DFT results

Task: estimate the r²SCAN result for RbMgAuSe$_{2}$ in Cmme, #67 (remark: without LO-TO splitting).
Answer: top zone-centre optical mode 332 cm-1

Task: estimate the GGA-PBEsol result for Mg$_{2}$BC$_{2}$ in I4/mmm, #139 (remark: without LO-TO splitting).
Answer: top zone-centre optical mode 1467 cm-1

Task: estimate the GGA-PBEsol result for L12 FePd$_{3}$ in Pm-3m, #221 (pressure: 10 GPa) (remark: without LO-TO splitting).
Answer: top zone-centre optical mode 250 cm-1

Q: What does GGA-PBEsol give for ZrSnC$_{2}$ in P3m1, #156 (remark: without LO-TO splitting)?
A: The top zone-centre optical mode is 597 cm-1.

Task: estimate the PET-OMAD-S+D3(BJ) (machine-learned potential) result for HfSH$_{2}$ in R-3m, #166 (remark: without LO-TO splitting).
Answer: top zone-centre optical mode 1437 cm-1

Task: estimate the GGA-PBEsol result for TiIr$_{2}$Cu in P4/mmm, #123 (remark: without LO-TO splitting).
Answer: top zone-centre optical mode 236 cm-1

Task: estimate the r²SCAN result for chalcopyrite ZnSiAs$_{2}$ (pressure: 2 GPa) (remark: without LO-TO splitting).
Answer: top zone-centre optical mode 407 cm-1

Q: What does GGA-PBEsol give for Ga3AlNAs3 in Amm2 (remark: without LO-TO splitting)?
A: The top zone-centre optical mode is 478 cm-1.

Q: What does r²SCAN give for Cd3SSeTe in Imm2 (remark: without LO-TO splitting)?
A: The top zone-centre optical mode is 243 cm-1.

Q: What does GGA-PBEsol give for AuSn$_{2}$Sb in R3m, #160 (remark: without LO-TO splitting)?
A: The top zone-centre optical mode is 126 cm-1.

Task: estimate the HSE result for YIr$_{2}$Zn in R3m, #160 (remark: without LO-TO splitting).
Answer: top zone-centre optical mode 226 cm-1

Q: What does r²SCAN give for VPd$_{2}$Pt in P4/mmm, #123 ((100) plane strained biaxially by -0.8%) (remark: without LO-TO splitting)?
A: The top zone-centre optical mode is 218 cm-1.

Q: What does HSE give for HfZrMoRh in P4mm, #99 (pressure: 6 GPa) (remark: without LO-TO splitting)?
A: The top zone-centre optical mode is 229 cm-1.

Task: estimate the HSE result for Ca$_{2}$Au$_{2}$AsSb in P3m1, #156 (remark: without LO-TO splitting).
Answer: top zone-centre optical mode 213 cm-1

Q: What does GGA-PBEsol give for BaCaAg2Te2F2 in P4mm (at 3 GPa) (remark: without LO-TO splitting)?
A: The top zone-centre optical mode is 267 cm-1.

Q: What does MACE-MPA-0 (machine-learned potential) give for PdBaSiGe2 in I4mm, no. 107 (+2% biaxial strain in the (100) plane) (remark: without LO-TO splitting)?
A: The top zone-centre optical mode is 243 cm-1.

Task: estimate the MACE-MPA-0 (machine-learned potential) result for K$_{2}$ZrRuO$_{6}$ in Amm2, #38 (remark: without LO-TO splitting).
Answer: top zone-centre optical mode 738 cm-1

Q: What does GGA-PBEsol give for NaCuS in F-43m, #216 (remark: without LO-TO splitting)?
A: The top zone-centre optical mode is 298 cm-1.

Q: What does r²SCAN give for Mg$_{2}$SSe in R-3m, #166 (remark: without LO-TO splitting)?
A: The top zone-centre optical mode is 351 cm-1.

Task: estimate the HSE result for cubic Ba$_{2}$BiTaO$_{6}$ in Fm-3m, #225 (remark: without LO-TO splitting).
Answer: top zone-centre optical mode 821 cm-1

Q: What does r²SCAN give for Heusler TiCo2Al in Fm-3m (+1% uniaxial strain along [110]) (remark: without LO-TO splitting)?
A: The top zone-centre optical mode is 353 cm-1.

Q: What does r²SCAN give for Cd4ZnTe5 in I-4m2 (remark: without LO-TO splitting)?
A: The top zone-centre optical mode is 175 cm-1.

Task: estimate the r²SCAN result for La2Rh2Ag in P2/m (+1.2% biaxial strain in the (001) plane) (remark: without LO-TO splitting).
Answer: top zone-centre optical mode 165 cm-1

Task: estimate the GGA-PBEsol result for CuPSe in Pnma, #62 (remark: without LO-TO splitting).
Answer: top zone-centre optical mode 410 cm-1

Q: What does BEEF-vdW give for AuAgF$_{6}$ in R-3, #148 (remark: doubtful: it relaxed to a cell whose proportions differ from the given one's by over 8%; without LO-TO splitting)?
A: The top zone-centre optical mode is 528 cm-1.

Q: What does r²SCAN give for CsKAuP in Ama2 (remark: without LO-TO splitting)?
A: The top zone-centre optical mode is 302 cm-1.

Q: What does r2SCAN+D3(BJ)-ATM give for K$_{2}$PdH$_{6}$ in Fm-3m, #225 (same cell size and shape as Rb$_{2}$PdH$_{6}$) (remark: without LO-TO splitting)?
A: The top zone-centre optical mode is 1954 cm-1.

Q: What does GGA-PBEsol give for Pb$_{2}$HfTiO$_{6}$ in Imm2, #44 (remark: without LO-TO splitting)?
A: The top zone-centre optical mode is 789 cm-1.

Task: estimate the MACE-MPA-0 (machine-learned potential) result for W2CSi in Pmn21 (remark: without LO-TO splitting).
Answer: top zone-centre optical mode 554 cm-1

Task: estimate the PET-MAD-S 1.6 (machine-learned potential) result for V4Rh4Ga2BiSb in I-4 (remark: without LO-TO splitting).
Answer: top zone-centre optical mode 273 cm-1

Task: estimate the GGA-PBEsol result for MgHg$_{6}$Se$_{5}$Te$_{2}$ in R3m, #160 ((0001) biaxial strain, ε$_{∥}$ = -2.4%, ε$_{⊥}$ = 0) (remark: without LO-TO splitting).
Answer: top zone-centre optical mode 322 cm-1

Q: What does GGA-PBEsol give for MgCd$_{2}$WN$_{4}$ in I-42m, #121 (remark: without LO-TO splitting)?
A: The top zone-centre optical mode is 874 cm-1.